Simulation summary

r²SCAN predicts that rock-salt CsCl (space group Fm-3m) has a computed Eg of 5.50 eV. In experiments on CsCl (Pm-3m), the band gap is 8.1 eV.

GW (G0W0@PBE) predicts that antifluorite Na2Se (space group Fm-3m) (at 0.5 GPa) has a computed Eg of 3.72 eV.